Calculated properties

Compound	Case	Method	Remark	net Mo loading per cycle at T = 100 °C [atoms/nm²]	net Si loading per cycle at T = 100 °C [atoms/nm²]	net Mo loading per cycle at T = 200 °C [atoms/nm²]	net Si loading per cycle at T = 200 °C [atoms/nm²]	net Mo loading per cycle at T = 300 °C [atoms/nm²]	net Si loading per cycle at T = 300 °C [atoms/nm²]
thermal MoSi2 ALD on Si-terminated hexagonal MoSi2(10-11) using a Mo(PF3)6/SiH2I2 pulse sequence	doses: 10 Pa for 2 s then 100 Pa for 10 s, with 5 s purges	a mean-field microkinetic model on RPBE//rev-vdW-DF2 (worse than guessing on published processes)	this model missed its lab check; saturation is unsure, as dense layers rebuild the surface; no growth of MoSi2; that may be false, as this functional puts deposition too far uphill	0.00	0.00	0.00	0.00	0.00	0.00